Simulation summary

Formula, Space group, Functional, Theoretical energy band gap [eV]
Mg4Te3S, Pmm2, DD-RSH-CAM with spin-orbit coupling, 3.2